Computed values

Compound; Symmetry; Functional; Theoretical band gap [eV]
GaAl4As2P3; No. 119; PBE0; 2.77
B5N2P2As; No. 44; r²SCANh; 1.66